DFT results

r²SCAN+rVV10 run on TiO2 in the anatase structure with 1 interstitial Zn accompanying 1 Zn-for-Ti substitution per 16 formula units, energetically preferred among the configurations studied, free of stress, space group No. 25 (Pmm2), a ≤ b (ideal anatase host axes) (remark: not checked against measurements; functionals give different space groups; the cell is polar, so this may be a frozen ferroelectric's response; includes local shifts around the defects) finished: ionic dipole moment per unit volume from formal charges = 3.2 μC/cm2